Calculated properties

When a film, in (110) orientation, of MnNi₂ intermetallic (around 8 angstroms thick, outermost nickel swapped out for lithium) is calculated with PBEsol, the density of states within about 0.2 eV of the Fermi energy is 0.709 states/eV per atom, the electron spin polarization in an energy window around EF is -38.84 % and the largest local magnetic moment (spin contribution) is 3.498 μ_B.

We ran LDA on a (010)-oriented surface of monoclinic Sc₂AlIn₃N₆ (scandium aluminum indium nitride) in C2/m, no. 12 (9.5-Å-thick slab) and found that its ionisation energy is 4.33 eV.

When the (0001) surface of α-Ti in P63/mmc (9.2 Å film) is calculated with PBEsol, the specific surface energy is 2.16 J/m2. Experiment gives Ti (P63/mmc) a mean surface energy of 1.7 J/m².

When a (101̄0)-oriented surface of rhombohedral RuNi intermetallic in R3̄m, no. 166 (3.7-Å-thick slab) is calculated with PBE (remark: doubtful: it includes the strain energy of another functional's geometry), the specific surface energy is 2.55 J/m2.

We ran PBEsol on the tetragonal CaNiGeH (100) surface in P4/nmm, no. 129 (3.9-Å-thick slab) and found that its calculated electronic band gap is 0.00 eV.

When Ga substituting for Si (next to 4 Si) in SiGe in P-3m1 (under -1.2% of biaxial strain in the (0001) plane, 25% Ga) is calculated with PBEsol, the lattice parameter a is 3.869 angstrom.

When a neutral Ge-site vacancy (site 1 of 4) in monoclinic SnSi₄CGe₄ in Cm, no. 8 (30-site supercell, all Δμ = 0 relative to the elemental phases) is calculated with PBE, the formation enthalpy is 0.62 eV.

When N incorporated on the C sublattice (site 1 of 2) in hexagonal TaC (tantalum carbide) in P6₃mc, no. 186 (1-in-16 replacement) is calculated with PBE, the density of states within about 0.4 eV of the Fermi energy is 0.383 states/eV per atom.

When the neutral Ti self-interstitial in trigonal TiSnTaS₆ (titanium tin tantalum sulfide) in P3m1, no. 156 (36-site supercell, all Δμ = 0 relative to the elemental phases) is calculated with SevenNet-0 (machine-learned potential) (remark: doubtful: it includes the strain energy of another functional's geometry), the formation enthalpy is -2.52 eV.

We ran PBE+D3(BJ) on poitevinite (H₂CuSO₅) and found that its calculated electronic band gap is 0.63 eV.

When a neutral Ga-on-Nb antisite in GaNb4Se8 in F-43m (26-atom cell) is calculated with GFN1-xTB (tight binding), the density of states within about 0.4 eV of the Fermi energy is 0.809 states/eV per atom.

When a 2D sheet of rhombohedral InGaSSe in R3m, no. 160 (2 layers thick) is calculated with r²SCAN+D4 (remark: doubtful), the ionisation energy is 5.56 eV.

When rhombohedral Si₄CGe₃ in R3m, no. 160 is calculated with r2SCAN, the lattice parameter a is 3.733 angstrom and the unit cell dimension c is 36.77 angstrom.

We ran LDA on Bi incorporated on the Te sublattice (4-fold site) in orthorhombic NaAlTe₂ (sodium aluminum telluride) in Amm2, no. 38 (1-in-18 replacement) and found that its density of states within about 0.4 eV of the Fermi energy is 0.362 states/eV per atom.

When a neutral Ge vacancy (site 3 of 6) in Ge3Si in P3m1 (32-atom cell) is calculated with PBE (remark: doubtful: the moment doesn't fit the electron count, so bands are partly filled on this k-mesh), the total magnetization of the cell is 0.555 μ_B and the largest local magnetic moment (spin contribution) is 0.032 μ_B.

We ran SCAN on fluorite-type Al₂Cu and found that its density of states within about 0.4 eV of the Fermi energy is 0.263 states/eV per atom.